First-principles data

Task: estimate the GGA-PBEsol result for Cu2HgBrCl2I in P1 ((001) plane strained biaxially by -0.8%).
Answer: energy relative to the unstrained cell 0.245 meV/atom and mean in-plane stress, positive in tension -0.187 GPa

Task: estimate the GFN1-xTB (tight binding) result for Al3GaP2As2 in Amm2 (+1.6% [100] uniaxial strain).
Answer: energy relative to the unstrained cell 1.553 meV/atom and uniaxial stress, positive in tension 1.403 GPa

Q: What does r2SCAN meta-GGA give for In4AlGaN6 in Pm (under uniaxial strain of +2% in the [100] direction, other dimensions fixed)?
A: The energy relative to the unstrained cell is 4.668 meV/atom and the uniaxial stress, positive in tension is 5.326 GPa.

Q: What does r2SCAN meta-GGA give for Pb3CdTe4 in Pmmm ((001) plane strained biaxially by -2%) (remark: doubtful)?
A: The energy relative to the unstrained cell is 7.503 meV/atom.

Task: estimate the r2SCAN meta-GGA result for Be2SnSiP4 in I-4 ((001) plane strained biaxially by +1%).
Answer: energy relative to the unstrained cell 1.858 meV/atom and mean in-plane stress, positive in tension 1.601 GPa

Task: estimate the GGA-PBEsol result for B2AsSb in R3m ((0001) plane strained biaxially by +2.4%).
Answer: energy relative to the unstrained cell 15.99 meV/atom and mean in-plane stress, positive in tension 6.501 GPa

Q: What does PBEsol+D3(BJ) give for GaAlAs2 in P3m1 (+0.5% biaxial strain in the (0001) plane)?
A: The energy relative to the unstrained cell is 0.571 meV/atom and the mean in-plane stress, positive in tension is 0.842 GPa.

Task: estimate the r2SCAN meta-GGA result for BaSrCu2S2F2 in P4mm ([110]–[001] shear strain: +3.6%).
Answer: energy relative to the unstrained cell 2.849 meV/atom and shear stress 1.422 GPa

Q: What does SevenNet-0 (machine-learned potential) give for Ca2ZnCd3Ga2Al2 in C2 ([001]–[010] shear strain: +1.5%)?
A: The energy relative to the unstrained cell is 0.181 meV/atom and the shear stress is 0.176 GPa.

Task: estimate the r2SCAN+rVV10 result for 3R-MoTe2 in R3m ((0001) plane strained biaxially by -1.5%).
Answer: energy relative to the unstrained cell 5.870 meV/atom and mean in-plane stress, positive in tension -2.373 GPa

Q: What does vdW-DF2 give for InB4NAs4 in R3m ((10-10) plane strained biaxially by +1.2%)?
A: The energy relative to the unstrained cell is 3.328 meV/atom and the mean in-plane stress, positive in tension is 2.896 GPa.

Q: What does WC give for rock-salt AlN ((001) plane strained biaxially by -0.5%)?
A: The energy relative to the unstrained cell is 0.801 meV/atom and the mean in-plane stress, positive in tension is -2.554 GPa.